At the r²SCAN+rVV10 level, K6SnI8 (No. 225) shows an elastic constant (C11) of 29.1 GPa, an elastic constant (C12) of 3.3 GPa and an elastic constant (C44) of 3.6 GPa.